Calculated properties

We ran PET-MAD-S 1.6 (machine-learned potential) on Mg2Cd2HgTe5 (magnesium cadmium mercury telluride) (#8) and found that its K0 is 37 GPa. We ran PBEsol on ZnCuAl4O8 (zinc copper aluminum oxide) (#216) (pressure: 2 GPa) and found that its calculated bandgap is 0.00 eV. When Na3Ga intermetallic (#123) is calculated with HSE06, the mean atomic volume is 29.6 Å³ per atom. We ran SG4 on ClIPSbSr4 (#1) and found that its calculated bandgap is 0.99 eV. When Pb2HgSnS4 (lead mercury tin sulfide) (#25) is calculated with HSE06, the density of states within about 0.2 eV of the Fermi energy is 0.051 states/eV per atom. We ran HSE06 on Au2CdGeS3Te (#8) and found that its calculated smallest direct gap is 1.021 eV. When SnSiO4 (P4122) is calculated with PBEsol, the energy relative to the F-43m ordering is 26.68 meV atom⁻¹. When Pt3AlNi4 (Pmm2) is calculated with PBEsol, the density is 13.91 g/cm^3, the average nearest-neighbour interatomic distance is 2.513 Å, the a-axis length is 2.679 Å, the b-axis length is 3.509 Å, the lattice parameter c is 10.76 Å and the average Al-site bond length (12 nearest neighbors) is 2.637 Å.